## orthorhombic AsBiS<sub>3</sub> (Pnma, orthorhombic)
r²SCAN + spin-orbit coupling results
energy separation of the spin-split valence bands: 0.00 meV
coefficient α of the SOC-induced valence-band spin splitting: 0.00 eV Å
CB spin splitting: 0.00 meV
k-linear conduction-band spin-splitting coefficient: 0.00 eV Å

## monoclinic Ge<sub>3</sub>Mn<sub>2</sub>O<sub>8</sub> (C2/m, monoclinic)
r²SCAN+U results
antiferromagnetic-to-paramagnetic transition temperature: 9.4 K
mean-field estimate of the ordering temperature: 17 K
Θ<sub>CW</sub>: -5.8 K
total magnon bandwidth W<sub>mag</sub>: 3.2 meV
max. magnon speed: 0.89 km/s

## hexagonal Ge<sub>2</sub>IrMg<sub>3</sub>Sc<sub>3</sub> (P-62m, hexagonal)
r2SCAN results
shortest Mg–Ir bond length: 2.66 Å
shortest Mg–Ge bond length: 2.69 Å
shortest Sc–Ir bond length: 2.84 Å

## triclinic Cu<sub>3</sub>F<sub>5</sub>O (P-1, triclinic)
r2SCAN results
site-resolved magnetic moment (O): 0.38 μB